Computed values

beta-Si₃N₄ (0001) surface bearing 6.0 NH₂ and 6.0 NH per nm², etch step (*N)SiF3 + CF4(g) → *N(CF3) + SiF4(g) (CF4 breaking the last Si-N back bond; once the site has reacted with 2 HF; the site also has a dative bond), 1.50 nm^2 surface supercell by HSE06-D3(BJ)//r²SCAN+rVV10 (remark: not checked against measurements; the reference surface relaxed to a lower form) → adsorption energy before reaction (negative if bound) -0.14 eV, reaction energy (from the separated reactants to the separated products) -0.06 eV
Ge(100)-(2×1), with one OH and one H on each dimer, and every OH on the same side of the row, reaction O-H* + ZnEt2 → O-ZnEt* + C2H6 (first ligand exchange), 1.28 nm² cell by HSE06-D3(BJ)//r²SCAN+rVV10 (remark: not checked against measurements) → adsorption energy before reaction (negative if bound) -0.83 eV, reaction energy (from the separated reactants to the separated products) -1.42 eV, reaction energy (from the separated reactants to the adsorbed products, before desorption) -1.59 eV, desorption energy of the gaseous product 0.17 eV
α-cristobalite SiO2(101) with 4.9 single silanols per nm², reaction O-GaEt2* + O3 → O-GaEt(CH2CH2-OOOH)* (oxidant's insertion; following O-H* + GaEt3 → O-GaEt2* + C2H6; the grafted Ga is bonded to one O and one OH of the surface), 1.63 nm² cell by ωB97M-V//r²SCAN+rVV10 (remark: not checked against measurements; an electron probably moves on adsorption; the surface has already gained unpaired spins) → adsorption energy before reaction (negative if bound) -0.74 eV
hydroxylated α-Al₂O₃ (0001) with a bridging OH density of 15.3 nm⁻², reaction O-H* + P(NMe2)3 → O-P(NMe2)2* + HNMe2 (first ligand exchange), slab area 1.37 nm² per cell by r²SCAN+rVV10 (remark: not checked against measurements) → adsorption energy before reaction (negative if bound) -0.84 eV, reaction energy (from the separated reactants to the separated products) -0.48 eV, reaction energy (from the separated reactants to the adsorbed products, before desorption) -1.01 eV, desorption energy of the gaseous product 0.52 eV
OH-terminated anatase TiO₂(001) with 4.7 terminal OH groups per nm², reaction OH* + HCOOH → O2CH* + H2O (surface group's replacement), periodic surface cell, 1.28 nm² by HSE06-D3(BJ)//r²SCAN+rVV10 (remark: not checked against measurements) → adsorption energy before reaction (negative if bound) -0.88 eV, reaction energy (from the separated reactants to the separated products) 0.11 eV, reaction energy (from the separated reactants to the adsorbed products, before desorption) -0.53 eV, desorption energy of the gaseous product 0.64 eV
clean α-MoO₃(010), ligand transfer O* + GeF4 → O-GeF3* + F*, which hands F to a top Mo atom (originally bonded to 6 O), 1.29 nm^2 surface supercell by r²SCAN+rVV10 (remark: not checked against measurements; the slab may be too thin) → adsorption energy before reaction (negative if bound) -0.41 eV, reaction energy (from the separated reactants to the product) 0.19 eV
Si₀.₅Ge₀.₅(100)-(2×1) surface, each dimer atom capped by one Cl, etch step Cl(g) → Cl (on the site's own Ge), with none of the surface's bonds parted, though Ge-Ge is stretched to 3.0 Å (the first reaction of Cl• near the Ge-Si dimer bond of (*Ge)2(*SiCl)GeCl), site Ge initially bonded to Cl (2.16 Å), Ge (2.44 Å), Ge (2.45 Å) and Si (2.47 Å), 1.22 nm² cell by RPBE//r²SCAN+rVV10 (remark: not checked against measurements; one random arrangement of the alloy; without the halogen atom's spin-orbit coupling) → adsorption energy before reaction (negative if bound) -0.09 eV
β-phase ZrF₄(100) with a single added ZrF₄ unit, ligand transfer F* + SOCl2 → Cl* + SOFCl, which hands Cl to the added Zr atom (originally bonded to 6 F), 1.54 nm^2 surface supercell by HSE06-D3(BJ)//r²SCAN+rVV10 (remark: not checked against measurements) → adsorption energy before reaction (negative if bound) -0.97 eV, reaction energy (from the separated reactants to the separated products) 0.18 eV, reaction energy (from the separated reactants to the adsorbed products, before desorption) -0.16 eV, desorption energy of the gaseous product 0.34 eV
H-covered diamond(110), reaction CH3(g) + H* → CH4(g) (abstraction by a radical) at a surface C atom, 1.07 nm² cell by ωB97M-V//r²SCAN+rVV10 (remark: not checked against measurements) → adsorption energy before reaction (negative if bound) -0.16 eV, reaction energy (from the separated reactants to the separated products) -0.39 eV, reaction energy (from the separated reactants to the adsorbed products, before desorption) -0.57 eV, desorption energy of the gaseous product 0.18 eV
Si(100)-2×1 slab with the dangling bond of every dimer atom saturated by one H, reaction Si-H* + Al(OMe)3 → Si-Al(OMe)2* + MeOH (ligand exchange on a hydrogen-ended surface), slab area 1.18 nm² per cell by RPBE//r²SCAN+rVV10 (remark: not checked against measurements) → adsorption energy before reaction (negative if bound) 0.34 eV, reaction energy (from the separated reactants to the separated products) 0.86 eV, reaction energy (from the separated reactants to the adsorbed products, before desorption) 0.42 eV, desorption energy of the gaseous product 0.44 eV
unpassivated Al(111) surface, reaction ZnEt2 → ZnEt* + Et* (dissociative adsorption), periodic surface cell, 1.10 nm² by RPBE//r²SCAN+rVV10 (remark: not checked against measurements) → adsorption energy before reaction (negative if bound) 0.33 eV, reaction energy (from the separated reactants to the product) -0.16 eV
HfF4(100), ligand transfer F* + Sn(CH3)4 → CH3* + SnF(CH3)3, which hands CH3 to a top Hf atom (originally bonded to 6 F), 1.52 nm² cell by HSE06-D3(BJ)//r²SCAN+rVV10 (remark: not checked against measurements) → adsorption energy before reaction (negative if bound) -0.52 eV, reaction energy (from the separated reactants to the separated products) 1.16 eV, reaction energy (from the separated reactants to the adsorbed products, before desorption) -0.58 eV, desorption energy of the gaseous product 1.74 eV